Calculated properties

Within vdW-DF-C09, Cs2PdHgCl6 (I4/mmm) is found to have a calculated widest DOS gap near the Fermi level E$_F$ of 1.085 eV and a calculated HOMO-LUMO gap of 1.085 eV.
orthorhombic AuAg$_{14}$Bi intermetallic (Amm2) was studied in r2SCAN, where its a equals 9.578 Å, its b lattice parameter equals 5.922 Å and its c equals 10.22 Å.
Within r2SCAN, tetragonal Nb$_2$CrRuN$_2$ (niobium chromium ruthenium nitride) (P4mm) is found to have a volume of 11.5 Å³/atom.
Within PBEsol, indium replacing mercury (2-fold site) in triclinic Hg$_2$OCl (P-1) (1/16 substitution) is found to have a ΔE$_{sub}$ of -0.75 eV.